Computed values

Calculations on Ga(Zn) in Zn2MgSrF8 (Cmmm) (site fraction 1/8) with PBEsol yield a substitutional energy of 1.20 eV.
With PBEsol, we obtain for FeMn4Ti5 (P4/mmm) a D(E) averaged from about 0.2 eV below to about 0.2 eV above E_F of 0.994 states/eV per atom, a spin polarization ratio near the Fermi energy of -4.10 %, a Hill shear modulus of 72.27 GPa, a Hill-averaged Young's modulus of 189.6 GPa, an elastic stiffness c11 of 325.3 GPa and an elastic stiffness c12 of 88.95 GPa.